DFT results

HSE06 hybrid DFT run on rutile GeO2 in P42/mnm, Tc on Ge's site, charge +2, spin 1/2, about D2h symmetry, nucleus: Tc with 6 O at 1.88 Å, part of the defect and with the most spin (remark: transition-metal guests' couplings missed their lab check; the orbital term is left out, and may be large) finished: smallest-magnitude principal component of the technetium-99 hyperfine interaction = -87.5 MHz, middle-magnitude principal component of the technetium-99 hyperfine interaction = -144 MHz, largest-magnitude principal value of the ⁹⁹Tc hyperfine tensor = -523 MHz, core spin-polarization term in the contact hyperfine coupling of technetium-99 = -88.2 MHz